Ni₂MgSi₂(103) surface (space group I4/mmm), nonmagnetic calculation by r2SCAN meta-GGA → work function φ 4.5 eV
TiHf₃N (space group C2/m), dilute limit of Cu doping by r2SCAN meta-GGA → enthalpy of dissolution per Cu atom 1.36 eV, heat of solution of copper at its solubility limit 1.90 eV, Cu solute misfit volume ΔV 10.5 Å^3, enthalpy of solution at saturation relative to that from the pure element 0.54 eV
SnCu₂BaSe₄ (space group Ama2), elements: metals by DFT (PBEsol) → lowest E_f (antisite pair) 1.45 eV
Zr₆ZnN₄ (space group Cmcm), point defect Pdᵢ by r2SCAN meta-GGA (remark: with one Zn atom pushed out of its site, with the framework broken) → E_bind (single Pd interstitial) -3.84 eV
LaRhCu (space group Imma) by r2SCAN meta-GGA → rigidity modulus 26 GPa, Young's modulus E 71 GPa
NaNdMnWO6 (space group P21) by r2SCAN+U → bulk modulus B 129 GPa
Hf3GeN (space group Pm), no spin by r2SCAN meta-GGA → formation enthalpy -1.2 eV/atom
W₈NiBa₇O₃₂ (space group P1) by B3LYP (remark: the magnetic order is undecided) → magnetization M 0.0 μB/atom